We ran PET-OMat-S (machine-learned potential) on ordered Ba0.5Sr0.5Ir in Pmc2_1 and found that its B_0 is 54 GPa.
We ran r2SCAN on ordered Mg0.75Hg0.25Te0.25Se0.75 in R3m and found that its B_0 is 46 GPa.
We ran PET-MAD-S 1.6 (machine-learned potential) on SrMgGe3 in Cmcm and found that its B_0 is 46 GPa.
When ordered Pb4SnSe3Te0.5S1.5 in Pm is calculated with PET-OMAD-S (machine-learned potential), the B_0 is 48 GPa.